## an extra Br atom in amorphous Ti37Al27C36, mean over cells, at the highest saddle of the easiest endless path
DFT-r2SCAN results
remark: a learned potential made the glass
nearest-neighbour distance of Br: 2.41 Å
coordination number of Br: 5